DFT results

the 180° domain wall on (21-30) in wurtzite GaN, an IDB* with a kink every 2½ cells, whose step moves those kinks, at +2% biaxial strain across the polar axis
functional: r²SCAN+rVV10
mean Ga bond length in the bulk-like region of a domain: 1.964 Å
mean Ga bond length at the domain wall: 1.960 Å
mean gallium bond length at the transition state of the moving domain wall: 1.968 Å

perovskite-phase CaTiO₃ with 1 gallium and 1 niobium co-substituted for titanium in every 8 formula units, lowest arrangement found, stress-free, space group P1
functional: r²SCAN+rVV10
remark: not checked against measurements
average length of the bonds to gallium: 1.984 Å
shortest Ga–X bond (X = any bonded atom): 1.973 Å
effective number of nearest neighbors around Ga: 6
maximum atomic displacement of Ga relative to its ideal position: 0.01 Å
maximum atomic displacement of O relative to its ideal position: 0.50 Å